First-principles data

When Li2TiF6 (P42/mnm) is calculated with HSE06, the calculated widest gap near the Fermi level is 6.819 eV and the calculated gap between filled and empty levels is 6.819 eV. We ran DSH on chalcopyrite ZnSnP2 (I-42d) and found that its calculated widest gap near the Fermi level is 1.786 eV and its calculated gap between filled and empty levels is 1.786 eV. As measured, it has a band gap of 1.66 eV (chalcopyrite, at Γ). When AlNa3As2 (Ibam, no. 72) is calculated with HSE06+SOC, the calculated widest gap near the Fermi level is 1.607 eV and the calculated gap between filled and empty levels is 1.607 eV. When Ga substituting for Hg in RbHg2F5 (Immm) (1 in 10) is calculated with HSE06, the calculated widest gap near the Fermi level is 3.065 eV and the calculated gap between filled and empty levels is 0.000 eV. When Na substituting for In in rock-salt InN (Fm-3m) (1 in 16) is calculated with r²SCAN, the calculated widest gap near the Fermi level is 0.439 eV and the calculated gap between filled and empty levels is 0.000 eV. As measured, undoped InN (wurtzite, P63mc) has a band gap of 0.7 eV (298 K, approximate). When a Si atom occupying a Se lattice site in cinnabar-type HgSe (1 out of 12) is calculated with DD-r2SCANH+SOC, the calculated widest gap near the Fermi level is 0.514 eV and the calculated gap between filled and empty levels is 0.452 eV. Measurements on undoped HgSe (F-43m) find a band gap of 0.0 eV (zero-gap material). When a Se atom occupying a S lattice site (site 2 of 2) in Al2Ag2S3Te (C2, no. 5) (5.56% Se-doped) is calculated with HSE06, the calculated widest gap near the Fermi level is 2.552 eV and the calculated gap between filled and empty levels is 2.552 eV. When a Sn atom occupying an In lattice site (site 2 of 2) in Al3GaIn2P6 (Pm, no. 6) (1 out of 4) is calculated with mBEEF, the calculated widest gap near the Fermi level is 1.427 eV and the calculated gap between filled and empty levels is 0.000 eV. When AgCN4H4 (P-1, no. 2) is calculated with DD-RSH-CAM, the calculated widest gap near the Fermi level is 5.603 eV and the calculated gap between filled and empty levels is 5.603 eV. We ran HSE12 on a C atom occupying an O lattice site (6-fold site) in tetragonal HfSrO3 (1 out of 18) (remark: doubtful) and found that its calculated widest gap near the Fermi level is 2.290 eV. Measurements on undoped HfSrO3 (cubic perovskite, Pm-3m) find a band gap of 6.1 eV. We ran evGW0@PBEsol on a Na atom occupying a K lattice site in rock-salt KBr (Fm-3m, no. 225) (1 out of 16) and found that its calculated widest gap near the Fermi level is 6.934 eV and its calculated gap between filled and empty levels is 6.934 eV. Experimentally, undoped KBr (Fm-3m) has a band gap of 7.4 eV. When Mo2ZnMgN4 (P-3m1, no. 164) is calculated with DSH, the calculated widest gap near the Fermi level is 1.300 eV and the calculated gap between filled and empty levels is 1.300 eV. When Al2GaP2As (Cm, no. 8) is calculated with BLYP, the calculated widest gap near the Fermi level is 1.741 eV and the calculated gap between filled and empty levels is 1.741 eV. When a Sb atom occupying a Te lattice site (site 1 of 3) in ordered CdSe0.125Te0.875 (Fmm2, no. 42) (14.3% Sb-doped) is calculated with r²SCAN, the calculated widest gap near the Fermi level is 0.842 eV and the calculated gap between filled and empty levels is 0.000 eV. We ran HSE12s on a neutral vacancy on the S sublattice (next to 1 Cd, 2 Hg and 1 Zn) in ZnHgCd2S4 (P1, no. 1) (32-atom simulation cell) and found that its calculated widest gap near the Fermi level is 2.323 eV and its calculated gap between filled and empty levels is 2.323 eV. We ran HSE06 on a neutral vacancy on the In sublattice in GaIn2P2As (I-4m2, no. 119) (30-atom simulation cell) and found that its calculated widest gap near the Fermi level is 0.451 eV and its calculated gap between filled and empty levels is 0.000 eV. When a Ge atom occupying an O lattice site in β-cristobalite SiO2 (I-42d, no. 122) (1 out of 16) is calculated with HSE06, the calculated widest gap near the Fermi level is 2.419 eV and the calculated gap between filled and empty levels is 2.147 eV. Measurements on undoped SiO2 (phase not stated) find a band gap of 9.0 eV (indirect). We ran HSE06 on a Si atom occupying an Al lattice site in AlZn2LiO4 (I-42m, no. 121) (1 out of 5) and found that its calculated widest gap near the Fermi level is 4.091 eV and its calculated gap between filled and empty levels is 0.000 eV. We ran HSE06 on a neutral As vacancy (site 3 of 3) in GaAl5PAs5 (R3) (24-atom cell) and found that its calculated widest gap near the Fermi level is 0.995 eV, its calculated gap between filled and empty levels is 0.000 eV, its net spin moment of the cell is 1 μB and its largest spin moment on one atom is 0.211 μB. We ran r2SCAN+SOC on I substituting for Te (site 1 of 7) in HgZn6Te7 (P1) (1 in 14) and found that its calculated widest gap near the Fermi level is 1.032 eV and its calculated gap between filled and empty levels is 0.000 eV. When Hg2MgSTe2 (Cm, no. 8) is calculated with HSE06, the calculated widest gap near the Fermi level is 0.846 eV and the calculated gap between filled and empty levels is 0.846 eV. We ran WC on an Ag atom occupying a Sr lattice site in Al4SrO7 (C2/c, no. 15) (1 out of 4) and found that its calculated widest gap near the Fermi level is 3.444 eV and its calculated gap between filled and empty levels is 0.122 eV. Experimentally, Al4SrO7 (C2/c) has an optical gap of 5.11 eV (powder, doped with 15% Dy3+, combustion synthesis, UV absorption). We ran HSE06 on a Cd atom occupying a Bi lattice site in AlBi2ScO6 (P21/c, no. 14) (1 out of 8) and found that its calculated widest gap near the Fermi level is 3.937 eV and its calculated gap between filled and empty levels is 0.000 eV. We ran HSE06 on a Br atom occupying a N lattice site in rock-salt YN (Fm-3m, no. 225) (1 out of 16) and found that its calculated widest gap near the Fermi level is 0.971 eV and its calculated gap between filled and empty levels is 0.000 eV. When undoped YN (Fm-3m) is measured, the band gap is 1.5 eV.